DFT results

According to PET-OMat-S (machine-learned potential), InGa2SbAs2 in P3m1 (remark: without LO-TO splitting) has a highest Γ-point phonon frequency of 236 cm⁻¹.